γ-P3N5 (space group Imm2), Si substituting for P (5-fold site), 1 in 12; GGA-PBE; lattice constant a 2.646 Å; lattice constant b 13.07 Å; lattice constant c 4.549 Å; mean distance from the doped site to its 5 nearest neighbours 1.801 Å; change in volume per atom 1.974 %
Sc2AlN3 (space group Cmc21), (100) surface, 5.3 Å film; GGA-PBEsol; ionization energy 2.92 eV
orthorhombic ordered Ba0.5Ca0.5Al2 (space group Pmmm), neutral aluminum-on-calcium antisite (Al_{Ca}), 24-atom cell; GGA-PBE; density of states within about 0.4 eV of the Fermi level 0.505 states/eV per atom
trigonal PbBrI (space group P3m1), nanosheet, 1 layer; HSE06@PBE; computed smallest direct gap 3.847 eV
orthorhombic CuAuSb (space group Pmm2), (010) face, 10.5 Å film; WC; work function 4.55 eV
trigonal AlGaAsSb (space group P3m1), (11-20) face, 4.2 Å film; GGA-PBE; surface energy 0.37 J/m2
rhombohedral InBP2 (space group R3m), (11-20) face, 7.4 Å film; GGA-PBEsol; computed smallest direct gap 0.711 eV
orthorhombic SnInAg6 (space group Pmm2), neutral vacant tin site (Va_{Sn}), 32-atom cell, from the pure elements; revPBE (remark: doubtful: it includes the strain energy of another functional's geometry); defect formation energy -0.74 eV
Au4Cu (space group C2/m); GGA-PBE; volume 16.8 Å³/atom
2H-elemental silicon, (11-20) face, 7.6 Å film, hydrogen-capped; HSE; ionization energy 5.34 eV
rhombohedral GaInAsSb (space group R3m); GGA-PBE; lattice constant a 4.387 Å; lattice constant c 21.47 Å; density 5.307 g/cm³; mean distance to the nearest neighbour 2.590 Å; shortest distance between two atoms 2.492 Å
HgZn5SeTe5 (space group P3m1), Li substituting for Zn (site 2 of 5), 1 in 15; SevenNet-l3i5 (machine-learned potential); substitution energy -0.93 eV